First-principles data

MgSn3S2Se2 (space group R-3m)
functional: BEEF-vdW
density of states N(E) averaged over approximately EF ± 0.2 eV: 0.034 states/eV per atom

Y2NBi (space group P4/nmm), -1% biaxial strain in the (110) plane
functional: HSE
density of states N(E) averaged over approximately EF ± 0.2 eV: 0.049 states/eV per atom
strain energy Es: 2.819 meV atom⁻¹
mean in-plane stress σ∥ (positive = tensile): -2.003 GPa

B2 PdAl (space group Pm-3m)
functional: GGA-PBEsol
density of states N(E) averaged over approximately EF ± 0.2 eV: 0.316 states/eV per atom
avg. Fermi velocity vF: 10.46 10⁵ m/s
shear modulus (VRH average): 55.51 GPa
VRH Young's modulus: 150.3 GPa
elastic modulus C11: 207.4 GPa
elastic modulus C12: 153.7 GPa

B82-Zr₂Al
functional: SCAN+rVV10
density of states N(E) averaged over approximately EF ± 0.2 eV: 0.867 states/eV per atom

iridium oxide IrO₂ (space group P4₂/mnm), ε_biax = -1.2% in the (110) plane
functional: HSE
density of states N(E) averaged over approximately EF ± 0.2 eV: 0.375 states/eV per atom

Ti-Co-Al compound TiCo₂Al₃ (space group P4/mmm)
functional: HISS
density of states N(E) averaged over approximately EF ± 0.2 eV: 0.312 states/eV per atom

W-Ru-Cu compound W₂Ru₅Cu (space group Amm2)
functional: r²SCAN
density of states N(E) averaged over approximately EF ± 0.2 eV: 0.754 states/eV per atom

Mn2FeGa (space group F-43m), -2% biaxial strain in the (001) plane
functional: GGA-PBEsol
remark: doubtful
density of states N(E) averaged over approximately EF ± 0.2 eV: 0.950 states/eV per atom
avg. Fermi velocity vF: 1.345 10⁵ m/s
spin polarization near the Fermi level: 87.36 %
maximum spin magnetic moment on a single atom: 2.498 μB
strain energy Es: 4.129 meV atom⁻¹
mean in-plane stress σ∥ (positive = tensile): -3.055 GPa